{"compound": "monoclinic Fe4Pt3Pd", "space_group": "C2/m", "method": "EAM (force field)", "lowest optical phonon at the zone centre (negative if imaginary) [cm⁻¹]": 71.67}
{"compound": "monoclinic C6Cl4O6Ru2", "space_group": "C2/m", "system": "at 2 GPa", "method": "TASK", "remark": "doubtful", "hole mass (harmonic mean over directions) [m_e]": 4.350}
{"compound": "orthorhombic NbWRuNi5", "space_group": "Pmm2", "system": "biaxial ε_∥ = -3%, (001) plane", "method": "r²SCAN", "longest distance from Ni to its first shell of neighbours [Å]": 2.665, "strain normal to the (001) plane [%]": 3.640}
{"compound": "PbHgTe2", "space_group": "P4/mmm", "method": "WC", "remark": "doubtful: it includes the strain energy of another functional's geometry", "formation energy [eV per atom]": 0.00}
{"compound": "hexagonal La2YScO6", "space_group": "P-6m2", "method": "r²SCAN", "computed smallest direct gap [eV]": 2.086}
{"compound": "rhombohedral ordered In0.4Al0.6P", "space_group": "R3m", "method": "B3LYP", "computed band gap [eV]": 2.41}
{"compound": "tetragonal Zr3GeO8", "space_group": "I-42m", "system": "under uniaxial strain of -1.6% in the [001] direction", "method": "HSE", "mean transverse strain [%]": 0.322}
{"compound": "orthorhombic Mn5CoSn6", "space_group": "Immm", "method": "r²SCAN", "remark": "doubtful: it includes the strain energy of another functional's geometry", "formation energy [eV per atom]": 0.00}
{"compound": "FeB-type MnB", "system": "biaxial ε_∥ = +1.5%, (010) plane", "method": "DFT-LDA", "magnetic moment [μB per atom]": 0.88, "experimental value": "unstrained MnB (Pnma): saturation moment per atom 0.96 μB"}
{"compound": "tetragonal MgZrZn", "space_group": "P4/nmm", "method": "r²SCAN", "density of states within about 0.2 eV of the Fermi level [states/eV per atom]": 0.523, "Young's modulus (Hill average) [GPa]": 112.6, "elastic constant C11 [GPa]": 132.6, "elastic constant C12 [GPa]": 31.40, "elastic constant C13 [GPa]": 52.16, "elastic constant C33 [GPa]": 96.53}
{"compound": "trigonal HgCd5S4Te2", "space_group": "P3m1", "method": "HSE", "computed band gap [eV]": 0.49}
{"compound": "rhombohedral Na2AgTlF6", "space_group": "R3", "system": "biaxial ε_∥ = -3%, (11-20) plane", "method": "PET-MAD-S 1.6 (machine-learned potential)", "volume [Å³ per atom]": 14.4}
{"compound": "rhombohedral Sn3CuPd2", "space_group": "R-3c", "method": "MS2", "remark": "doubtful: it includes the strain energy of another functional's geometry", "formation energy [eV per atom]": -0.42}
{"compound": "monoclinic Pd8Pb2Bi", "space_group": "C2/m", "method": "r²SCAN", "density [g/cm³]": 12.68, "mean distance to the nearest neighbour [Å]": 2.764, "lattice constant a [Å]": 15.09, "lattice constant b [Å]": 4.164, "lattice constant c [Å]": 6.472, "β of the conventional cell [°]": 108.2}
{"compound": "orthorhombic BaMn3O4", "space_group": "Cmmm", "method": "GGA-PBEsol", "formation energy [eV per atom]": -1.67}
{"compound": "SnSeTe", "system": "two-dimensional (2D) nanosheet, both in-plane lattice constants changed by +2%", "method": "DFT-LDA", "work function [eV]": 5.54}